compound	space group	case	observed	method	remark	result
orthorhombic BaLaPd6Au4 intermetallic	Immm, no. 71	-	-	PBEsol	-	bulk elastic modulus 130 GPa
tetragonal VGeS4	I4_1md, no. 109	-	-	MACE-MPA-0 (machine-learned potential)	-	E_f -0.37 eV/atom
InCdGaF6	P312	+2.4% biaxial strain in the (0001) plane	-	PBEsol	-	static ε_r 11.8
hexagonal Sc3Sn intermetallic	P6_3/mmc, no. 194	-	-	HSEsol	-	V/N 22.2 A^3/atom
KYLuF7	Amm2	-	-	r2SCAN	-	V/N 16.5 A^3/atom
cubic YZrZn2 intermetallic	Fm-3m, no. 225	-	-	SevenNet-l3i5 (machine-learned potential)	without LO-TO splitting	ω_max(Γ) 168 1/cm
cubic ordered ZnSe0.25S0.75	P-43m, no. 215	-	-	PBEsol	-	V/N 20.0 A^3/atom
tetragonal Na2BaSiSe4	I-42m, no. 121	-	-	HISS	-	theoretical energy band gap 3.53 eV
KLiCdS2	P3m1	-	-	MS1	-	hole effective mass (harmonic mean over directions) 0.747 m_e
monoclinic barium cobalt nickel germanide (Ba6CoNi2Ge3)	Cm, no. 8	-	-	LDA	-	theoretical energy band gap 0.00 eV
CdSe	R3m	-2% uniaxial strain along [1-100]	unstrained CdSe (hexagonal, P63mc): band gap = 1.7 eV	optB88-vdW	-	theoretical energy band gap 0.44 eV
CdSnZn2Te4	I-4	-0.75% uniaxial strain along [001]	-	r2SCANh	-	theoretical energy band gap 0.99 eV
coloradoite (mercuric telluride)	-	biaxially strained by +1.2% in the (001) plane	unstrained HgTe (F-43m): thermal conductivity = 0.02 W/(cm K); unstrained HgTe (sphalerite, F-43m): thermal conductivity = 2 W/(m K) (300 K)	PBEsol	-	lowest q = 0 optical phonon frequency ν_opt (minus sign if imaginary) 106.3 1/cm; mean phonon thermal conductivity κ_ph at a temperature of 300 K 2.518 W/m-K; basal-plane (⊥ c) lattice thermal conductivity at T = 300 K 2.535 W/m-K; κ_L,c(300 K) 2.482 W/m-K; κ_l,avg (300 K, no isotope scattering) 2.529 W/m-K
rhombohedral magnesium hafnium nitride (MgHfN2)	R-3m, no. 166	-	-	r2SCAN	-	V/N 11.2 A^3/atom
tetragonal Mn3FeAl4 intermetallic	P4/mmm, no. 123	+3% (110) biaxial strain, out-of-plane dimension fixed	-	PBEsol	doubtful	spin polarization ratio near the Fermi energy -27.71 %; energy difference ΔE with respect to the unstrained lattice 22.41 meV per atom
rhombohedral Hg4ZnS2Te3	R3m, no. 160	-	-	r2SCAN	-	V/N 30.2 A^3/atom